DFT results

According to r2SCAN+rVV10 with HSE06 band edges, the TiO2-terminated cubic perovskite-type SrTiO3(001)–Rh(111) interface has a ΦBn of 0.59 eV. According to DFT (r2SCAN), the WB/Si(111) contact has an interface energy E_int of 1.75 J m-2. At the r2SCAN+rVV10 level, the Ti(10-10)/LaTe(100) interface shows a work of separation W_sep of 2.26 J m-2, a smallest cross-interface atomic separation of 2.75 Å and a V_CPD of 1.18 eV. According to r2SCAN+rVV10, Fm-3m CaF2(111) on P4/nmm NdSF(001) has a work of separation W_sep of 0.63 J m-2, a smallest cross-interface atomic separation of 2.21 Å and an interfacial dipole of -1.39 eV. According to r2SCAN+rVV10 with HSE06 band edges, the Ag5SbS4(110)/GeSb2Te4(0001) heterojunction has a barrier height for holes going from Ag5SbS4 to GeSb2Te4 of -1.33 eV. According to r2SCAN+rVV10, 1L-MoTe2 in contact with ZrSiSe has an energy per unit area to separate the interface into unrelaxed slabs of 0.301 J m-2, a sheet-to-surface distance of 3.581 Å, a contact work function of 4.880 eV and a vacuum level change (sheet-covered minus bare surface) of -0.026 eV. At the DFT (r2SCAN) level, B in place of Ge or Si at the interface of CoSi2(001) on Si0.5Ge0.5(001) (1.62×10¹⁴ per cm²) (remark: another sort of site lies lower; the Fermi level reaches a band edge; an idealized interface; this method failed its lab check) shows an electron barrier change due to interface doping, ΦBn(doped) − ΦBn(clean) of 0.25 eV. According to r2SCAN+rVV10 with HSE06 band edges, the trigonal La2O3(0001)/KZnF3(100) heterojunction has a barrier height for holes going from La2O3 to KZnF3 of 1.72 eV and a barrier height for electrons going from KZnF3 to La2O3 of 0.62 eV.